DFT results

MnFeIr4 in P4/mmm, no. 123, double counting: fixed, kelvin: 600 by PBEsol+DMFT at 600 K with a fixed double counting => magnetic-ion contribution to the states at the poorer edge of the DMFT gap (0 if there is no gap or a wide band sets it) 0.0 %